DFT results

an O vacancy near the interface of Al2O3 on As-terminated GaAs(001) (2.5 Å into the amorphous Al2O3 from interface 1, the upper As-terminated (001) face of GaAs against Al2O3, at a site bonded to 3 Al) was studied in DFT-r2SCAN (remark: one site in one model; one charge is only metastable; a lower structure may be missing; the same calculation in HSE06 missed its lab check), where its +2/+1 CTL relative to the GaAs VBM equals -0.57 eV and its +2/0 CTL relative to the GaAs VBM equals -0.70 eV.